Calculated properties

Mg₂Zn₃S₅ [R3m, No. 160], (112̄0) surface, film 5.8 angstroms in thickness; PBEsol; average nearest-neighbor distance 2.302 Å; film thickness t from the outermost nuclear positions 4.237 Å; closest atom–atom distance 2.231 Å
1T-titanium(IV) selenide [P3̄m1, No. 164], free-standing 2D crystal, N = 2 layers; optB88-vdW; density of states N(E) averaged over approximately EF ± 0.2 eV 0.258 states/eV per atom